Simulation summary

r2SCAN+rVV10 gives tetragonal LaCu2Sb2O4Te2 (I4/mmm) a reflectance dip wavelength of 560 nm and a reflectivity at the dip of 23 %.